Calculated properties

LAK predicts that orthorhombic IrRh (space group Pmmm, orthorhombic) (-1.5% axial strain along [001] at fixed cross-section) has a density of states within about 0.2 eV of the Fermi energy of 1.048 states/eV per atom.

DFT-PBE predicts that a sheet of LuLaTe6 (-2.4% biaxial strain in its plane) has a density of states within about 0.2 eV of the Fermi energy of 0.223 states/eV per atom, a strain energy per atom of 15.34 meV/atom and a mean normal membrane stress (tension positive) of -4.883 N/m.

DFT-r2SCAN gives hexagonal Ti₄CoAlN₂ (space group P6̄m2, hexagonal) a density of states within about 0.2 eV of the Fermi energy of 0.731 states/eV per atom.

PBE+D3(BJ) gives Mg2NbTe2 (space group P63/mmc) (remark: doubtful) a density of states within about 0.2 eV of the Fermi energy of 1.553 states/eV per atom.

DFT-PBE predicts that fcc copper has a density of states within about 0.2 eV of the Fermi energy of 0.307 states/eV per atom, a Fermi velocity averaged over the Fermi surface of 10.77 10⁵ m/s, an isotropic shear modulus μ (Hill approximation) of 52.28 GPa, a Hill-averaged Young's modulus of 139.6 GPa, a second-order elastic constant C11 of 177.4 GPa and a second-order elastic constant C12 of 123.3 GPa. As measured, it has a shear modulus of 48 GPa (polycrystal, 293 K), a Young's modulus of 117 GPa (fcc), a C11 of 168.4 GPa (single crystal, 300 K, adiabatic) and a C12 of 121.4 GPa (cubic, single crystal, 298 K).

DFT-PBEsol predicts that tetragonal Fe₅PtNi₄ (space group P4/mmm, tetragonal) (sheared by +5.4% between the [100] and [001] axes) has a density of states within about 0.2 eV of the Fermi energy of 0.660 states/eV per atom, a spin polarization ratio near the Fermi energy of -44.57 %, a maximum local spin moment of 2.631 Bohr magnetons, a strain energy per atom of 14.52 meV/atom and a shear stress component of 7.481 GPa.

DFT-r2SCAN gives rhombohedral MoRh (space group R3̄m, rhombohedral) a density of states within about 0.2 eV of the Fermi energy of 0.887 states/eV per atom and a Fermi velocity averaged over the Fermi surface of 6.121 10⁵ m/s.

DFT-r2SCAN gives CrB-type tungsten monoboride (at a pressure of 20 GPa) a density of states within about 0.2 eV of the Fermi energy of 0.350 states/eV per atom and a Fermi velocity averaged over the Fermi surface of 7.424 10⁵ m/s.

DFT-PBEsol predicts that Ni3Ga (space group Fm-3m) has a density of states within about 0.2 eV of the Fermi energy of 0.772 states/eV per atom and a Fermi velocity averaged over the Fermi surface of 3.102 10⁵ m/s.

DFT-r2SCAN gives tetragonal LaRhGe₃ (space group I4mm, tetragonal) (biaxially strained by -1.5% in the (110) plane) a density of states within about 0.2 eV of the Fermi energy of 0.323 states/eV per atom, a strain energy per atom of 5.484 meV/atom and a mean in-plane stress σ∥ (positive = tensile) of -2.848 GPa.

DFT (LDA) predicts that monoclinic AgAl₃ (space group C2/m, monoclinic) (+1.6% (001) biaxial strain, out-of-plane dimension fixed) (remark: doubtful: the k-mesh, or the interpolation on it, may be too coarse) has a density of states within about 0.2 eV of the Fermi energy of 0.320 states/eV per atom.

DFT-PBEsol predicts that orthorhombic YNiGe₃ (space group Cmmm, orthorhombic) (remark: doubtful) has a density of states within about 0.2 eV of the Fermi energy of 0.297 states/eV per atom.

DFT-PBE predicts that tetragonal Pb₂FeNbO₆ (space group P4/mmm, tetragonal) has a density of states within about 0.2 eV of the Fermi energy of 0.229 states/eV per atom, a spin polarization ratio near the Fermi energy of -47.93 % and a maximum local spin moment of 3.635 Bohr magnetons. In experiments on PbFe0.5Nb0.5O3 (alloy, rhombohedral perovskite, R3), the ordered moment is 0.8 μB (polycrystal, for Fe, 77 K, neutron diffraction).

DFT-PBEsol predicts that rhombohedral TiHfCN (space group R3̄m, rhombohedral) (+1% axial strain in the [112̄0] direction) has a density of states within about 0.2 eV of the Fermi energy of 0.317 states/eV per atom, a strain energy per atom of 1.497 meV/atom and a tension-positive uniaxial stress of 4.447 GPa.

DFT-PBE predicts that rhombohedral BNbC₂ (space group R3m, rhombohedral) has a density of states within about 0.2 eV of the Fermi energy of 0.086 states/eV per atom.

DFT-PBE predicts that hexagonal Mo₂WN₃ (space group P6̄m2, hexagonal) has a density of states within about 0.2 eV of the Fermi energy of 0.552 states/eV per atom.